Computed values

r2SCAN+rVV10 predicts that orthorhombic vanadium oxytrifluoride (VOF$_{3}$) in Pca2$_{1}$ has an energy of formation of -2.84 eV/atom.
r²SCAN predicts that tetragonal Sr$_{2}$Pt$_{3}$AgIn$_{4}$ in P$\bar{4}$m2 has an energy of formation of -0.69 eV/atom.